DFT results

Formula & Symmetry & Case & Functional & Result \\
\hline
Sn₄Ge₄Se₇S₅ & #1 & - & rev-vdW-DF2 & mean electron effective mass 0.77 electron masses \\
(001) Mn₂Ni₄Zn₃ surface & #12 & 7.4 Å thick film & HISS & density of states within about 0.2 eV of the Fermi level 0.289 states/eV per atom; spin polarisation near the Fermi level -7.42 %; largest spin moment on one atom 4.182 μB \\